NbNi2In in Fm-3m
functional: GGA-PBEsol
Θ$_{D}$ (elastic): 332.0 K

Ga$_{5}$N$_{3}$O$_{3}$ in Pmm2, no. 25
functional: r²SCAN
ε(0): 9.0

TlLiCu$_{2}$Br$_{4}$ in I222, no. 23
functional: GGA-PBEsol
electron band mass: 0.97 mₑ

HfAuAg in I4mm
functional: HSE
calculated electronic band gap: 0.00 eV

ScGaAlN$_{3}$ in P3m1, no. 156, uniaxial strain ε = -0.5% along [1$\bar{1}$00]
functional: r²SCAN
lattice parameter along the a axis: 3.016 angstrom
cell length c: 7.351 angstrom
density: 5.248 g/cc
mean nearest-neighbour (NN) spacing: 2.099 angstrom
shortest bond length from Sc to its first coordination sphere: 2.187 angstrom
largest Sc–ligand distance in the first coordination shell: 2.198 angstrom

MgHg$_{3}$S$_{3}$Te in Pmn2$_{1}$, no. 31
functional: GGA-PBEsol
remark: doubtful: the gap is so narrow that the bands may be inverted
harmonic average of the effective mass of holes over crystal directions: 0.116 mₑ

GaPbIO$_{6}$ in P312, no. 149
functional: DFT-LDA
harmonic average of the effective mass of holes over crystal directions: 0.643 mₑ

BaAgGaSn$_{2}$ in I$\bar{4}$m2, no. 119
functional: r²SCAN
DOS near E$_{F}$ (about ±0.2 eV): 0.300 states/eV per atom
Drude plasma energy ħω_p averaged over directions: 3.163 eV
ω$_{p}$ (basal plane): 3.379 eV
intraband plasma energy for polarisation parallel to the c axis: 2.677 eV
(ρλ)_avg over directions: 34.48 10⁻¹⁶ Ω m²
basal-plane resistivity scaling figure of merit (ρ$_{0λ}$): 30.43 10⁻¹⁶ Ω m²